First-principles data

crystal & symmetry & functional & magnetization M [μ_B/atom] & measured \\
\hline
MgCo6SbAs3 & P-6m2, No. 187 & r2SCAN & 0.00 & - \\
C8H6CuN8 & C2/c & r2SCAN+rVV10 & 0.04 & - \\
Hf4ZrCo5 & P4/mmm, No. 123 & r2SCAN & 0.49 & - \\
TlPbNpBr6 & P-31c, No. 163 & r2SCAN+U & 0.44 & - \\
Mn3RuPt12 & P4/mmm, No. 123 & r2SCAN & 1.12 & - \\
Cu3ZnCo4O12 & Im-3 & r2SCAN+U & 0.02 & - \\
CrRh5Cu2 & I4/mmm, No. 139 & r2SCAN & 0.15 & - \\
Tl4WF6 & P4/mnc, No. 128 & r2SCAN+U & 0.28 & - \\
TiIrGe & Ima2, No. 46 & r2SCAN & 0.17 & - \\
mooihoekite Cu9Fe9S16 & - & r2SCAN & 0.09 & - \\
V4MoCr3 & Pmmm, No. 47 & r2SCAN & 0.23 & - \\
Li3Mn4PaO12 & Im-3, No. 204 & r2SCAN+U & 0.60 & - \\
copper thiochromite (CuCr2S4) & Pnma, No. 62 & r2SCAN & 0.71 & CuCr2S4 (normal spinel, Fd-3m): saturation moment per atom 0.654 μB \\
Fe2CrO4 & P41 & r2SCAN+U & 0.29 & Fe2CrO4 (spinel, Fd-3m): saturation moment per atom 0.292 μB (10 K) \\
MgZr2Zn & P4mm, No. 99 & r2SCAN & 0.06 & - \\
Na3Cr2PaTe6 & C2/m, No. 12 & r2SCAN+rVV10 & 0.67 & - \\
SrEu2Ti2O7 & I4/mmm & r2SCAN & 0.00 & - \\
MgVBO4 & Cmcm, No. 63 & r2SCAN+U & 0.00 & - \\
Cr2RuRh & Pmmn & r2SCAN & 0.00 & - \\
Yb5Re2O12 & C2/m, No. 12 & r2SCAN & 0.21 & - \\
Fe2RhIr9 & P4/mmm, No. 123 & r2SCAN & 0.00 & - \\
Hf2Mn7 & C2, No. 5 & r2SCAN & 0.00 & - \\
Ag2PbInF8 & P-1, No. 2 & r2SCAN & 0.08 & - \\
AuNb8Se20 & C2/m & r2SCAN+rVV10 & 0.06 & - \\